MoOCl$_{4}$ on hydroxylated monoclinic ZrO$_{2}$(-111) with 4.5 bridging OH per nm², adsorbed as the whole molecule, 0.75 per square nanometre by r2SCAN+rVV10 (remark: a bond of the surface opens) => d$_{min}$(Cl_ads-Zr_surf) 2.64 angstrom, d$_{min}$(Mo_ads-O_surf) 2.06 angstrom, min. d(H···O), H-bond with surface O-H as the donor 1.86 angstrom, largest change in Mo-Cl bond length on adsorption 0.314 angstrom, largest change in Mo-O bond length on adsorption 0.027 angstrom